DFT results

compound, symmetry, system, functional, result
hexagonal Te₂Se, No. 186, "two-dimensional (2D) nanosheet, 1 layer", TASK, mean electron mass 0.14 m_e
monoclinic GaAlSe₃, No. 12, "two-dimensional (2D) nanosheet, 2 layers", r2SCAN+D3(BJ), hole mass (harmonic mean over directions) 2.484 m_e